Calculated properties

Compound & Case & Functional & Remark & Log10 of the rate constant of crossing the barrier in s⁻¹ (from the adsorbed state, 400 °C) \\
\hline
β-Si3N4(0001) with 6.0 NH2 and 6.0 NH per nm² & reaction B-N-H* + AlMe3 → B-N-AlMe2* + CH4 (next cycle's ligand exchange; following N-H* + BCl3 → N-BCl2* + HCl and then N-BCl2* + NH3 → N-BCl(NH2)* + HCl and then N-BCl(NH2)* + NH3 → N-B(NH2)2* + HCl; the grafted B is bonded to one NH of the surface), 1.50 nm² cell & transition-state theory on RPBE//r2SCAN+rVV10 & r2SCAN+rVV10 missed its lab check on barriers & 4.6 \\